DFT results

crystal & symmetry & theory & remark & electron band mass [m_0] \\
\hline
HfH2SeS & C2/m, monoclinic & rVV10 & doubtful & 0.50 \\
Cd4SbAsI2 & I-4 & r2SCAN & - & 0.11 \\